Calculated properties

Q: What does r2SCAN+rVV10 give for monoclinic Bi4Te5Se in C2/m, no. 12?
A: The mean Bader charge (Bi) is 0.82 e, the mean Bader charge (Te) is -0.49 e and the mean Bader charge (Se) is -0.81 e.

Task: estimate the r2SCAN+U result for BiCoF5 in C2/c.
Answer: density 5.51 g/cm³

Task: estimate the r2SCAN+U result for triclinic AgFe2Mo3O12 in P-1, no. 2.
Answer: net magnetic moment 0.0 μB per atom

Task: estimate the DFT (r2SCAN) result for NaCa2EuF8 in I4/mmm.
Answer: nearest neighbours (Eu–F) 2.33 Å, nearest neighbours (Ca–F) 2.36 Å and nearest neighbours (Na–F) 2.41 Å

Task: estimate the r2SCAN+U result for rhombohedral UAmO4 in R-3m, no. 166.
Answer: electron density of states mass 4.6 m_e, effective density of conduction states at 300 K 2.5e+20 per cm³, distance to the next conduction band of its spin 0.03 eV, distance to the conduction bottom of the other spin 0.54 eV, hole mass 3.4 m_e and hole density of states mass 3.4 m_e

Q: What does r2SCAN shifted to the HSE06 gap give for triclinic K2Np3O8(TeO3)2 in P-1, no. 2?
A: The onset of direct absorption at 1 per μm is 3.70 eV, the theoretical onset above band gap is 0.36 eV, the onset of direct absorption at 10 per μm is 4.56 eV, the direct absorption at 589 nm is 0.00 per μm and the efficiency of an ideal solar cell 0.5 μm thick by direct absorption is 0.7 %.

Q: What does DFT (r2SCAN) give for NiAg2Zn3 in Cmmm?
A: The plasma frequency is 7.43 eV, the rms Fermi velocity is 9.39 ×10⁵ m/s, the resistivity times mean free path is 8.57 ×10⁻¹⁶ Ω m², the lowest plasma frequency is 7.30 eV, the highest plasma frequency is 7.54 eV and the resistivity times mean free path along best axis is 8.24 ×10⁻¹⁶ Ω m².

Q: What does r2SCAN+rVV10 give for monoclinic KAgPuTeSe2 in P21/m, no. 11?
A: The band centre from the Fermi level (filled shells, Se 4p) is -2.31 eV.

Task: estimate the r2SCAN+U result for triclinic NaPu2Cl8 in P-1, no. 2.
Answer: sizes of spin moments (with spin-orbit coupling, Pu) 4.07 μB and net spin moment (with spin-orbit coupling) 8.68 μB per formula unit

Task: estimate the DFT (r2SCAN) result for MgPd5P in P4/mmm.
Answer: interband ε2 (3 eV) 13 and interband ε2 (5 eV) 4.4

Q: What does DFT (r2SCAN) give for Zr3InN in C2/m?
A: The interband ε2 (0.5 eV) is 42, the interband ε2 (0.75 eV) is 36, the interband ε2 (1 eV) is 31, the interband ε2 (1.25 eV) is 28, the interband ε2 (1.5 eV) is 25 and the interband ε2 (2 eV) is 23.

Task: estimate the DFT (r2SCAN) result for BaIr2Ge2 in Fddd.
Answer: resistivity times mean free path along worst axis 43.2 ×10⁻¹⁶ Ω m²

Q: What does hybrid DFT (HSE06) give for monoclinic Na3Ce2ThS6 in C2/m, no. 12?
A: The theoretical band gap is 0.0 eV.

Q: What does DFT (r2SCAN) give for hexagonal Ba4OF6 in P63mc, no. 186?
A: The electrons per atom (filled shells, Ba 5p) is 5.9, the band centre from the valence band top (filled shells, Ba 5p) is -10.53 eV, the electrons per atom (filled shells, O 2p) is 5.5, the band centre from the valence band top (filled shells, O 2p) is -0.10 eV, the electrons per atom (filled shells, F 2p) is 5.8 and the band centre from the valence band top (filled shells, F 2p) is -3.08 eV.

Q: What does r2SCAN+rVV10 give for hexagonal K3As in P63/mmc, no. 194?
A: The energy above hull is 0.0 meV/atom, the cohesive energy is 1.93 eV/atom and the density is 2.19 g/cm³.
Experimentally, it has a density of 2.14 g/cm³ (hexagonal, calculated from crystal structure).

Q: What does DFT (r2SCAN) give for rhombohedral DyCd2SbO6 in R3, no. 146?
A: The volume is 13 Å³ per atom.